Formula & System & Method & Remark & C_Q (e²qQ/h) of ¹⁷O [MHz] & Electric field gradient asymmetry parameter \\
\hline
amorphous InGaZnO$_{4}$ generated with a cooling rate of 270 K/ps & O atom (bonded to 1 In and 3 Zn; 2.84 Å from the defect) at an O vacancy holding one H (charge +1; as H on metal; the missing O was bonded to 1 In, 1 Ga and 2 Zn; nearest metals Zn at 1.6 Å, In at 2.2 Å, Zn at 2.6 Å, Ga at 3.1 Å and In at 3.4 Å) & r2SCAN & such values missed their lab check; a learned potential made the glass; includes a lasting rearrangement of the glass & 2.38 & 0.27 \\